tetragonal CsLa₃TeSe₂ [P4/nmm] by r²SCAN+rVV10 → magnetic moment 0.0 Bohr magnetons per atom
cubic Pd₇In [Fm3̄m] by LDA → magnetic moment 0.0 Bohr magnetons per atom